Computed values

## SiH3SiH2SiH2 adsorbed on Br-precovered (7.9 nm⁻²) Si-terminated TaSi2(10-12), surface cell area 1.53 nm²
rev-vdW-DF2 results
remark: this method missed its lab check on clean surfaces; the surface itself rearranges; the layer rearranges into a higher form than its reference, and a lower one may exist; an adsorbed state may be short-lived; the layer has a lower arrangement that the search missed; may include a further rebuilding of the surface
adsorption energy penalty vs. the clean surface (positive = weaker binding): 1.62 eV

## SiHI2 adsorbate on Ni/Si-terminated NiSi(111) with a preadsorbed dmap density of 1.9 nm⁻², 1.54 nm² cell, dmap: 1-dimethylamino-2-propoxide
optB88-vdW//rev-vdW-DF2 results
remark: the same calculation in rev-vdW-DF2 missed its lab check on clean surfaces; an adsorbed state may be short-lived; the layer has a lower arrangement that the search missed; the clean surface's cell may differ in width
adsorption energy penalty vs. the clean surface (positive = weaker binding): -0.11 eV

## MoO2Cl adsorbed on Si-terminated Mo3Si(110) with 17.7 × 10¹⁴ atoms/cm² of predeposited Si, surface cell area 1.35 nm²
optB88-vdW//rev-vdW-DF2 results
remark: the same calculation in rev-vdW-DF2 missed its lab check on clean surfaces; the search may have missed a lower arrangement of the layer; the clean surface was searched harder than the layer
adsorption energy penalty vs. the clean surface (positive = weaker binding): 0.68 eV

## Ru(CO)4* on CsCl-structured RuSi(110), Ru/Si-terminated, precovered with 14.4 Si nm⁻², surface cell area 0.97 nm²
optB88-vdW//rev-vdW-DF2 results
remark: the same calculation in rev-vdW-DF2 missed its lab check on clean surfaces; an adsorbed state may be short-lived; it may split as it lands
adsorption energy penalty vs. the clean surface (positive = weaker binding): 1.06 eV

## CH3CH(CH3)OH(ads) on Ru(0001) at a preadsorbed hfac coverage of 1.3 nm⁻², 1.59 nm² cell, hfac: hexafluoroacetylacetonate
optB88-vdW//rev-vdW-DF2 results
remark: the same calculation in rev-vdW-DF2 missed its lab check on clean surfaces; the clean surface's cell may differ in width
adsorption energy penalty vs. the clean surface (positive = weaker binding): -0.61 eV

## Pt(CH3)2(CO)2 adsorbed on Si-terminated PtSi(011) (axes b < a < c) with 15.8 Si per nm² adsorbed beforehand, surface cell area 1.58 nm²
optB88-vdW//rev-vdW-DF2 results
remark: the same calculation in rev-vdW-DF2 missed its lab check on clean surfaces; the surface itself rearranges; it may split as it lands; the search may have missed a lower arrangement of the layer
adsorption energy penalty vs. the clean surface (positive = weaker binding): 0.10 eV

## AlH(CH3)2 on Al/Sc-terminated Al3Sc(111) with preadsorbed acac (2.5 nm⁻²), 2.03 nm² cell, acac: acetylacetonate
RPBE//rev-vdW-DF2 results
remark: the same calculation in rev-vdW-DF2 missed its lab check on clean surfaces; an adsorbed state may be short-lived; the clean surface's cell may differ in width
adsorption energy penalty vs. the clean surface (positive = weaker binding): 0.24 eV

## Mo(PF3)6 adsorbed on Mo(110) precovered with 4.6 H per nm², 1.75 nm² cell
rev-vdW-DF2 results
remark: this method missed its lab check on clean surfaces; a ligand is bound by another atom than usual; it binds differently on the clean surface
adsorption energy penalty vs. the clean surface (positive = weaker binding): -0.22 eV

## SiHCl3/C54-TiSi2(111) (Si termination, F precoverage 13.2 nm⁻²), surface cell area 1.36 nm²
rev-vdW-DF2 results
remark: this method missed its lab check on clean surfaces; the surface itself rearranges; the layer rearranges into a lower form than its reference; a pose with a barely broken bond is lower; an adsorbed state may be short-lived; the search may have missed a lower arrangement of the layer; may include a further rebuilding of the surface; the layer is metastable
adsorption energy penalty vs. the clean surface (positive = weaker binding): -0.01 eV

## Co(CH2CHCH2)(CO)3 adsorbed on Si-terminated CoSi2(111) with 16.1 × 10¹⁴ atoms/cm² of predeposited Si, surface cell area 1.49 nm²
rev-vdW-DF2 results
remark: this method missed its lab check on clean surfaces; it binds differently on the clean surface
adsorption energy penalty vs. the clean surface (positive = weaker binding): -0.41 eV

## CH3CH2O adsorbed on Ir(111) precovered with 1.9 (EtCp) per nm², 1.61 nm² cell
r2SCAN+rVV10//rev-vdW-DF2 results
remark: the same calculation in rev-vdW-DF2 missed its lab check on clean surfaces; the clean surface's cell may differ in width
adsorption energy penalty vs. the clean surface (positive = weaker binding): 0.09 eV

## Co/Si-terminated CoSi(100) precovered with 1.9 (EtCp) per nm², with SiH3N(CH3)2 adsorbed, surface cell area 1.56 nm²
r2SCAN+rVV10//rev-vdW-DF2 results
remark: the same calculation in rev-vdW-DF2 missed its lab check on clean surfaces; an adsorbed state may be short-lived; it may split as it lands; the slab's lower magnetic state isn't used; the clean surface's cell may differ in width
adsorption energy penalty vs. the clean surface (positive = weaker binding): 0.66 eV

## Ni(CO)4/NiAl(110) adsorption system (Al/Ni-terminated, 3.2 CH3/nm² preadsorbed), surface cell area 0.94 nm²
r2SCAN+rVV10//rev-vdW-DF2 results
remark: the same calculation in rev-vdW-DF2 missed its lab check on clean surfaces; it may split as it lands
adsorption energy penalty vs. the clean surface (positive = weaker binding): -0.16 eV

## WOF4 adsorbed on Si-terminated tetragonal WSi2(112) precovered with 5.6 I per nm², 1.24 nm² cell
rev-vdW-DF2 results
remark: this method missed its lab check on clean surfaces; the surface itself rearranges; the layer has a lower arrangement that the search missed; may include a further rebuilding of the surface; it binds differently on the clean surface
adsorption energy penalty vs. the clean surface (positive = weaker binding): 0.15 eV

## Cu(Me-amd) adsorbed on Al-terminated θ-CuAl2(001) precovered with 6.8 CH3 per nm², 1.46 nm² cell, Me-amd: N,N'-dimethylacetamidinate
rev-vdW-DF2 results
remark: this method missed its lab check on clean surfaces; the surface itself rearranges; the layer rearranges into a higher form than its reference, and a lower one may exist; an adsorbed state may be short-lived
adsorption energy penalty vs. the clean surface (positive = weaker binding): 0.92 eV

## NbF5 adsorbed on Si-terminated NbSi2(10-12) precovered with 13.7 F per nm², 1.53 nm² cell
rev-vdW-DF2 results
remark: this method missed its lab check on clean surfaces; the surface itself rearranges; an adsorbed state may be short-lived; it may split as it lands; a ligand has nearly left the adsorbed molecule; may include a further rebuilding of the surface; it binds differently on the clean surface
adsorption energy penalty vs. the clean surface (positive = weaker binding): 0.27 eV

## AlCl3 adsorbed on Al/Co-terminated CoAl(110) precovered with 6.6 CO per nm², 0.91 nm² cell
r2SCAN+rVV10//rev-vdW-DF2 results
remark: the same calculation in rev-vdW-DF2 missed its lab check on clean surfaces; the layer rearranges into a higher form than its reference, and a lower one may exist; an adsorbed state may be short-lived; it may split as it lands; the slab's lower magnetic state isn't used
adsorption energy penalty vs. the clean surface (positive = weaker binding): 0.39 eV

## SiH4 on IrSi(011) (axes b < a < c), Si termination, precovered with 8.9 Cl per nm², surface cell area 1.57 nm²
RPBE//rev-vdW-DF2 results
remark: the same calculation in rev-vdW-DF2 missed its lab check on clean surfaces; an adsorbed state may be short-lived
adsorption energy penalty vs. the clean surface (positive = weaker binding): -0.05 eV

## adsorbed Si atom on δ-phase Ni2Si(100) (setting b < a < c) with Ni termination and a precoverage of 2.9 PF3 per nm², surface cell area 1.05 nm²
optB88-vdW//rev-vdW-DF2 results
remark: the same calculation in rev-vdW-DF2 missed its lab check on clean surfaces; the surface itself rearranges
adsorption energy penalty vs. the clean surface (positive = weaker binding): 0.16 eV

## H2* on Al/Rh-terminated RhAl(110) precovered with 13.8 H*/nm², surface cell area 1.01 nm²
optB88-vdW//rev-vdW-DF2 results
remark: the same calculation in rev-vdW-DF2 missed its lab check on clean surfaces; it may split as it lands; it binds differently on the clean surface
adsorption energy penalty vs. the clean surface (positive = weaker binding): 0.34 eV

## HCO adsorbed on Rh(211) precovered with 1.7 (Cp) per nm², 1.78 nm² cell
r2SCAN+rVV10//rev-vdW-DF2 results
remark: the same calculation in rev-vdW-DF2 missed its lab check on clean surfaces; the search may have missed a lower arrangement of the layer; the slab's lower magnetic state isn't used; the clean surface's cell may differ in width
adsorption energy penalty vs. the clean surface (positive = weaker binding): 0.13 eV

## Ru(dmbd)(CO)3 adsorbed on Al-terminated RuAl(100) precovered with 6.2 CH3 per nm², 1.61 nm² cell, dmbd: 2,3-dimethylbutadiene
optB88-vdW//rev-vdW-DF2 results
remark: the same calculation in rev-vdW-DF2 missed its lab check on clean surfaces; it binds differently on the clean surface
adsorption energy penalty vs. the clean surface (positive = weaker binding): 0.57 eV

## SiCl4 adsorbed on Si-terminated tetragonal MoSi2(112) precovered with 1.8 C6H6 per nm², 1.65 nm² cell
r2SCAN+rVV10//rev-vdW-DF2 results
remark: the same calculation in rev-vdW-DF2 missed its lab check on clean surfaces; the clean surface's cell may differ in width
adsorption energy penalty vs. the clean surface (positive = weaker binding): -0.13 eV